Computed values

| Formula | Space group | Case | Method | Result |
|---|---|---|---|---|
| scheelite-type ZrSiO4 | - | silver substitutional on silicon, 1/4 substitution | TM | total spin moment per cell 1 μ_B; maximum spin magnetic moment on a single atom 0.276 μ_B |
| Li4SO | P4/mmm | - | SevenNet-l3i5 (machine-learned potential) | cell volume per atom 11.8 Å³ per atom |
| monoclinic AgPt2Ru3 | Cm, #8 | (010) slab, slab thickness = 4.1 Å | PBEsol | surface energy per unit area 2.51 J/m2 |
| monoclinic Ni2Ge3O8 | C2/m, #12 | (100) slab, slab thickness = 4.7 Å | rigid-ion Morse (force field) | surface energy per unit area 0.94 J/m2 |